Calculated properties

Within DFT-r2SCAN, H interstitial in amorphous In-Sn-Zn-O (In:Sn:Zn = 4:1:1) (150-atom sample no. 4) (remark: a learned potential made the glass; not checked against measurements) is found to have an E_mean over all O sites − E_min (lowest found), charge state +1 of 0.80 eV and a σ_E over all O sites, q = +1 of 0.38 eV.